First-principles data

| Compound | Symmetry | System | Theory | Remark | Work function [eV] |
|---|---|---|---|---|---|
| sodium palladium thallium fluoride (NaPdTl2F6) | I4/mmm | (100) surface plane, 8.9-Å-thick slab | r2SCAN | - | 5.52 |
| Pt-Au-Ag compound PtAuAg2 | Pmm2 | (110) surface plane, 9.2-Å-thick slab | vdW-DF-cx | doubtful: the k-mesh, or the interpolation on it, may be too coarse | 5.05 |
| Ti-Co-Al compound TiCo2Al2 | R3m | (11-20) surface plane, 5.5-Å-thick slab | PBEsol | - | 3.82 |
| Sr-La-Pt compound SrLa4Pt4 | I4/m | (100) surface plane, 14.3-Å-thick slab | r2SCAN | - | 2.93 |
| AuAsTe(001) slab | P-1 | 12.1-Å-thick slab | MS-PBEl | - | 4.52 |
| fluorite PaO2(110) slab | - | 5.7-Å-thick slab | r²SCAN+SOC | - | 2.08 |
| Y2SiSe(11-20) slab | R-3m | 10.1-Å-thick slab | PBEsol | - | 3.70 |
| HfZrNbS6 | P312 | sheet, 2 layers | r2SCAN | - | 5.47 |
| cesium potassium platinum oxide (CsKPt2O4) | Amm2 | (010) surface plane, 10.2-Å-thick slab | PBEsol | doubtful | 3.48 |
| PdZn5 | P-62m | (10-10) surface, 8.2 Å film | r2SCAN | - | 3.93 |
| BaRhIn2 | - | (001) film, about 8 Å thick | LDA | - | 3.86 |
| Hf3Pd2NiGaAl2 | - | film with its surfaces parallel to the (010) planes, approximately 12 Å in thickness, {10-10}-oriented in the parent hexagonal frame, gold in place of the outermost palladium | r2SCAN | - | 4.26 |
| lutetium bismuth oxide (LuBiO2) | R-3m | (11-20) surface plane, 3.4-Å-thick slab | vdW-DF-cx | - | 3.76 |
| Cu6Zn5Ge | P2/m | (001) surface, 19.1 Å film | r2SCAN | - | 4.76 |
| Ru-Ni compound Ru5Ni3 | P-6m2 | (11-20) surface plane, 6.6-Å-thick slab | HSE06 | - | 4.45 |
| Ba-Ag-Sn compound Ba2Ag2Sn | - | film with its surfaces parallel to the (010) planes, ca. 13 Å thick, in the ordered crystal's own setting, outermost Ag sites occupied by Cu | HSE06 | doubtful: this k-mesh is coarse for a metal | 2.80 |